Calculated properties

GGA-PBE predicts that Sc₂GaAlN₄ (scandium gallium aluminum nitride) (Pm) has an atomic volume of 12.7 Å^3/atom.